Q: What does DFT (r2SCAN) give for a neutral vacancy on the Np sublattice (V_Np) in neptunium nitride in Fm-3m (in the nitrogen-rich limit, using a cell of 32 atoms) (remark: doubtful: it includes the strain energy of another functional's geometry)?
A: The defect formation enthalpy ΔHf is 0.11 eV.

Q: What does DFT (r2SCAN) give for the (11-20) surface of CSi4 in R-3m (3.5 Å thick film) (remark: doubtful)?
A: The E_vac − EF is 4.73 eV.

Task: estimate the WC result for the (10-10) surface of BaGa2Ni in R-3m (6.0 Å thick film) (remark: doubtful).
Answer: average DOS within approximately ±0.2 eV of the Fermi level 0.798 states/eV per atom

Task: estimate the DFT (r2SCAN) result for Si replacing Pd (Si_Pd) in A15 PdV3 (25% Si-doped).
Answer: average DOS within approximately ±0.4 eV of the Fermi level 0.926 states/eV per atom

Task: estimate the DFT (r2SCAN) result for Cr replacing Mn (Cr_Mn) (5-fold site) in Mn4N3 in I4/mmm (1 out of 20).
Answer: average DOS within approximately ±0.4 eV of the Fermi level 0.363 states/eV per atom, degree of spin polarisation around EF 45.94 %, total spin magnetic moment of the cell 2.812 μ_B and largest local magnetic moment (spin contribution) 3.497 μ_B

Q: What does HISS give for Al2GaPSb2 in Cm?
A: The theoretical maximum gap around the Fermi energy is 1.718 eV and the theoretical energy gap between occupied and unoccupied states is 1.718 eV.

Task: estimate the DFT-PBEsol result for the (100) surface of AsAuTe in C2/m (17.7 Å thick film).
Answer: E_vac − EF 4.58 eV

Task: estimate the ωB97X result for a neutral vacancy on the S sublattice (V_S) (next to 2 Sb and 1 Y) in K2S4SbY in P2/m (supercell size: 32 atoms).
Answer: theoretical maximum gap around the Fermi energy 5.915 eV and theoretical energy gap between occupied and unoccupied states 5.915 eV

Task: estimate the DFT (r2SCAN) result for C2SSe3Y8 in C2/m.
Answer: average bond length from S to its 6 closest atoms 2.736 angstrom and average bond length from Se to its 6 closest atoms 2.807 angstrom

Q: What does r²SCAN+rVV10 give for a neutral vacancy on the Mn sublattice (V_Mn) in MnO4Ti in P2/c (supercell size: 24 atoms) (remark: not the ground state)?
A: The theoretical maximum gap around the Fermi energy is 0.435 eV and the theoretical energy gap between occupied and unoccupied states is 0.074 eV.

Task: estimate the DFT (r2SCAN) result for N replacing C (N_C) (next to 3 Si and 1 Ta) in C4SiTaTi2 in P3m1 (1 out of 16).
Answer: average DOS within approximately ±0.4 eV of the Fermi level 0.218 states/eV per atom

Task: estimate the DFT-PBEsol result for CHfTeZr in P6_3mc.
Answer: average DOS within approximately ±0.4 eV of the Fermi level 0.254 states/eV per atom

Task: estimate the PET-OMat-S (machine-learned potential) result for Cu2Fe4Ti5Zr in I4/mmm.
Answer: speed of sound (shear waves, polycrystal) 2.791 km/s and θD from the mean sound velocity 387.2 K

Task: estimate the PBEsol+DMFT result for Lu replacing Mn (Lu_Mn) in manganese monoboride in Cmcm (12.5% Lu-doped).
Answer: largest local d moment surviving at long times in the paramagnet 1.551 μ_B and largest instantaneous d-shell magnetic moment 2.413 μ_B

Q: What does r²SCANh give for AsNOTh2 in P2/m?
A: The theoretical Eg is 1.41 eV.

Q: What does DFT (r2SCAN) give for the (010) surface of CaMg5Se6 in C2/m (11.7 Å thick film)?
A: The surface energy per unit area is 0.86 J m⁻².